r2SCAN+rVV10 gives a surface Al atom (bonded to 9 Al, and to Ru of the adsorbate; 0.1 Å above the adsorbate-free surface's top heavy atom) beside the adsorbed product of the step RuCp2 → Ru(C5H5)* + C5H5* on bare Al(111) (coverage 0.91 per nm²) (remark: the product may have lower forms) a length of the shortest aluminum–aluminum bond of 2.85 Å, a largest bonded Al–Al distance of 2.99 Å and an Al–Ru bond length to the adsorbate of 2.54 Å.